First-principles data

ordered In0.75Al0.25As (space group P-43m), point defect Ge_As, chemically ordered alloy, elemental reservoirs (Δμ_i = 0 for all species) / rev-vdW-DF2 with HSE06 band edges (remark: not checked against measurements) / defect formation energy E^f for a mid-gap Fermi level: 1.31 eV / favored charge state for the Fermi level at the gap center: -1 e
adsorbed WI on Si-terminated tetragonal WSi2(112) / RPBE//rev-vdW-DF2 (remark: the same calculation in rev-vdW-DF2 missed its lab check) / formation energy relative to W(s), HI(g) and H2(g): -1.05 eV
gas-phase dissociation Zr(NH2)2(NMe2)2⁻ → Zr(NH2)(NMe2)2⁻ + NH2 / ωB97M-V//ωB97X-D3(BJ) (remark: not checked against measurements; more diffuse functions might bind the anion more; the ion is at best metastable) / dissociation energy at 0 K: 3.69 eV
Sn-doped tetragonal ZrO2 (P42/nmc) with 6.25% of the cation sites substituted, fully relaxed, single Zr30Sn2O64 SQS / r2SCAN+rVV10 (remark: not checked against measurements) / K_VRH: 183 GPa / Hill-averaged shear modulus: 71 GPa
MoP2 (space group Cmc21), r2SCAN structure, axes a < c < b / r2SCAN / G/A (ballistic) across (001): 0.184 ×10¹⁵ S/m² / G/A (ballistic) across (100): 0.165 ×10¹⁵ S/m² / G/A (ballistic) across (010): 0.0916 ×10¹⁵ S/m² / G/A (ballistic) across (110): 0.162 ×10¹⁵ S/m² / G/A (ballistic) across (101): 0.168 ×10¹⁵ S/m² / G/A (ballistic) across (011): 0.178 ×10¹⁵ S/m²
iridium oxide (space group P42/mnm), F_i migration, ∥ [001], fastest axis / PBEsol + harmonic transition-state theory on rescaled r2SCAN geometries and vibrations (remark: not checked against measurements; most of the impurity would be trapped at vacancies, so a measured diffusivity would be lower) / log10 of the diffusion coefficient in m²/s at 100 °C: -10.4 / log10 of the diffusion coefficient in m²/s at 400 °C: -8.5 / log10 of the diffusion coefficient in m²/s at 800 °C: -7.6 / activation energy for diffusion from the Arrhenius slope at 400 °C: 0.31 eV / log₁₀[D₀/(m² s⁻¹)] at 400 °C: -6.2
unimolecular gas-phase decomposition of Sn(O2CH) to Sn + O2CH / CCSD(T)//ωB97X-D3(BJ) (remark: not checked against measurements; an atom's spin-orbit lowering may be too small) / 0 K bond dissociation energy: 4.21 eV
lone potassium atom on a free-standing one-layer 1H-WS2 membrane with one vacant S column (two S atoms missing) / r2SCAN+rVV10 (remark: not checked against measurements) / penetration barrier through the sheet from the landing site: 9.23 eV
reaction HI* → H* + I* on Al/Ni-terminated NiAl(110) precovered with 4.3 I per nm², surface cell area 0.94 nm² / r2SCAN+rVV10//rev-vdW-DF2 (remark: not checked against measurements) / ΔE_rxn (species adsorbed separately): -1.25 eV
clean (110) surface of tungsten, reaction [CH3O3S]* + Mo(CO)6 → [CH3O3S]Mo(CO)5* + CO at a full inhibitor layer of methanesulfonic acid (bound by MeSO3H → CH3SO3* + ½ H2; 6.1 per nm²), less one molecule per cell,, supercell area 1.48 nm², p_gas = 10 Pa / transition-state theory on rev-vdW-DF2//r2SCAN+rVV10 (remark: not checked against measurements; with estimated vibrations) / Arrhenius activation energy for reaction from the adsorbed state (250 °C): 1.30 eV / decadic logarithm of the rate coefficient in s⁻¹ for reaction out of the adsorbed state at 250 °C: -2.5 / log10 of the backward rate constant (s⁻¹) at 250 °C: 4.5 / log10 of the fraction of impinging molecules that react at 250 °C: -17.0
CH3C(CH)NCCHN adsorbed on CoSi(100) exposing both Co and Si atoms / rev-vdW-DF2 / total net Bader charge summed over the adsorbate atoms: -2.09 e / ΔΦ_ads at an area of 1.17 nm² per adsorbate: -0.32 eV / ω_max of the adsorbate (harmonic): 3050 cm⁻¹
the gas-phase reaction PtBr → Pt + Br / a collision-limit estimate on r2SCAN-D4//PBE0-D3(BJ) (remark: not checked against measurements; spin-orbit coupling is treated only roughly; a ground state's spin is unsure; the program warned about an electronic state) / log10 of the upper-bound first-order rate constant (s⁻¹) in the high-pressure limit at 200 °C: -16.2 / log10 of the upper-bound first-order rate constant (s⁻¹) in the high-pressure limit at 300 °C: -10.8 / log10 of the upper-bound first-order rate constant (s⁻¹) in the high-pressure limit at 400 °C: -7.0
near-interface Si dangling bond backed by three O, SiO2 on Si0.5Ge0.5(001) strained to Si, 3.6 Å into the amorphous SiO2 from interface 2, total charge 0, reaction: Si• + HF → Si-F + H / r2SCAN+rVV10 + transition-state theory with a kT/h prefactor (remark: one path at one site in one model; the released atom ends up bonded, not free; more than one step, with one saddle converged; not checked against measurements) / decadic logarithm of the forward rate constant in 1/s, corrected for zero-point energy, at 125 °C: 2.4 / decadic logarithm of the forward rate constant in 1/s, corrected for zero-point energy, at 400 °C: 6.9
SiO2/Si(001) (model 2), Si dangling bond (backed by three Si, a centre of the Pb family) near the interface, 1.2 Å into the Si from interface 2, total charge 0, reaction: Si-H + H′2 → Si-H′ + HH′ / r2SCAN + transition-state theory with a kT/h prefactor (remark: one path at one site in one model; the same calculation in HSE06 missed its lab check) / log10(k_rev/s⁻¹) with zero-point energy correction at 125 °C: -17.9 / log10(k_rev/s⁻¹) with zero-point energy correction at 400 °C: -5.1
amorphous In-Ga-Zn oxide (In:Ga:Zn = 1:1:2), Zn atom (bonded to 5 O; to 4 O without the defect; 2.05 Å from the defect) at an O vacancy (charge +2; the missing O was bonded to 1 In and 3 Zn; nearest metals Zn at 2.0 Å, Zn at 2.0 Å, Zn at 2.3 Å, In at 2.4 Å and In at 3.3 Å) / LAK on r2SCAN geometries (remark: such values missed their lab check; a learned potential made the glass; includes a lasting rearrangement of the glass; the sign means little, as η is near 1) / nuclear quadrupole coupling constant C_Q of ⁶⁷Zn: -14.7 MHz
gas-phase reaction ZnEt2(NCMe) → ZnEt2 + MeCN, NCMe: acetonitrile / CCSD(T)//PBE0-D3(BJ) (remark: not checked against measurements; a ligand is only loosely held) / enthalpy of bond dissociation at 298 K: 20.1 kJ mol⁻¹